Simulation summary

According to HSE06 hybrid DFT, CdLaAg2 (space group R-3m) has a Debye temperature Θ_D from the average sound velocity of 167.0 K.
According to r2SCAN meta-GGA, MgZr2In (space group Cmmm) (remark: doubtful: the k-mesh, or the interpolation on it, may be too coarse) has a length of lattice vector a of 6.237 Å, a lattice parameter b of 6.285 Å and an average nearest-neighbor distance of 3.119 Å.
At the HSE06 hybrid DFT level, Ca2PtGaO6 (space group R-3) (external pressure of 8 GPa) shows a lowest q = 0 optical phonon frequency ν_opt (minus sign if imaginary) of 69.57 1/cm.
At the DFT (PBEsol) level, rock-salt titanium monocarbide ([001] axis strained uniaxially by -0.75%) shows a ρλ figure of merit for c-axis transport of 24.52 10⁻¹⁶ Ω m², a strain-induced change in total energy of 0.870 meV per atom, a uniaxial stress (tension positive) of -3.897 GPa and a Fermi-surface average of v_F of 5.613 10⁵ m/s.
At the rSCAN level, cubic double perovskite strontium aluminum niobate shows a calculated band gap of 3.51 eV.
According to BEEF-vdW, Ta2W2Se6TeS (space group Cm) has a formation energy of -0.60 eV/atom.
At the r2SCAN meta-GGA level, Sc5BN6 (space group P2/m) shows a ⟨d⟩ from the B site to its 6 NNs of 2.135 Å.
According to DFT (PBEsol), IrRh4Al5 (space group P4/m) has a mean atomic volume of 13.2 Å3/atom.
According to SevenNet-l3i5 (machine-learned potential), Pb2NiN2 (space group Fmmm) has a mean atomic volume of 18.4 Å3/atom.
At the DFT (PBEsol) level, TiZr5C3 (space group R3) shows an incompressibility of 120 GPa.
According to rev-vdW-DF2, HfNiP (space group P-6m2) has a mean atomic volume of 14.3 Å3/atom.
As measured, Si (Ia-3) has a band gap of 0.03 eV (BC8, direct). At the HSE12s level, silicon (space group Ia-3) shows a calculated band gap of 0.00 eV.
According to DFT (PBEsol), MgCdTe2 (space group I-42d) has a lowest q = 0 optical phonon frequency ν_opt (minus sign if imaginary) of 38.99 1/cm, a direction-averaged lattice contribution to the thermal conductivity at 300 K of 4.549 W/mK, a 300 K lattice thermal conductivity (LTC) transverse to the c axis of 4.419 W/mK, a c-axis component of the lattice thermal conductivity tensor at 300 K of 4.810 W/mK and an average κ_L at 300 K (isotopically pure) of 4.620 W/mK.
According to DFT (PBEsol), CoPt3 (space group I4/mmm) has a speed of sound (longitudinal, polycrystalline) of 4.607 km s⁻¹, an isotropic aggregate V_S of 2.331 km s⁻¹ and a Debye temperature Θ_D from the average sound velocity of 322.2 K.
At the HSE06 hybrid DFT level, Ni7Ag (space group Fm-3m) (with the lattice vectors of Pd7Ag) (remark: doubtful) shows an average DOS within approximately ±0.2 eV of the Fermi level of 0.271 states/eV per atom.
According to SOGGA, Y3AgAu2Cu3In3 (space group Imm2) has a formation energy of -0.47 eV/atom.
According to DFT (PBEsol), CsRb3Te2 (space group P-4m2) has a low-frequency dielectric constant of 6.1.
At the revTPSS level, Cd2Be2S3Se (space group Amm2) (external pressure of 2.5 GPa) shows a mean atomic volume of 19.5 Å3/atom.
At the PET-OMat-S (machine-learned potential) level, Na2CuNbS4 (space group I-42m) (remark: without LO-TO splitting) shows a maximum zone-center phonon frequency (no LO-TO splitting) of 404 1/cm.
According to LDA+U, CdZn4STe4 (space group I-4) has a mean atomic volume of 25.8 Å3/atom.
According to HSE06 hybrid DFT, CaCuPtSi2 (space group I-4m2) has a formation energy of -0.69 eV/atom.
According to DSH, InAl2PAs2 (space group I-4m2) (external pressure of 1 GPa) has a calculated E_g^dir of 2.152 eV.
According to DFT-LDA, La2LuY3Bi6 (space group C2/m) (remark: doubtful: it includes the strain energy of another functional's geometry) has a formation energy of -0.95 eV/atom.
According to SevenNet-0 (machine-learned potential), Sn3NbGa2N2 (space group P3m1) has a mean atomic volume of 19.6 Å3/atom.
At the DFT (PBEsol) level, rhombohedral aluminium carbide ([1-100] axis strained uniaxially by -1.5%) shows a strain-induced change in total energy of 2.375 meV per atom and a uniaxial stress (tension positive) of -4.340 GPa.
According to DFT (PBEsol), Li2CdZnAs2 (space group R3m) has a mean atomic volume of 18.6 Å3/atom.
According to DD-r²SCANH, Fr2CaH4 (space group I4/mmm) has a calculated band gap of 5.06 eV.
At the EAM (force field) level, PdNi2Al (space group P4/mmm) (external pressure of 7.5 GPa) shows a lowest q = 0 optical phonon frequency ν_opt (minus sign if imaginary) of 147.0 1/cm.
At the LAK level, Ge2Nb2O7 (space group C2/m) shows an electron effective mass of 1.42 m_0.
In the lab, SiC (F-43m) shows a smallest direct gap of 6.0 eV (cubic, 300 K). According to HSE06 hybrid DFT, 3C-silicon carbide (space group F-43m) has a calculated E_g^dir of 5.722 eV.
At the DFT-LDA level, PbClI (space group P-1) shows a calculated band gap of 2.39 eV.
At the rVV10 level, PtTe5 (space group Cmmm) (remark: without LO-TO splitting) shows a maximum zone-center phonon frequency (no LO-TO splitting) of 148 1/cm.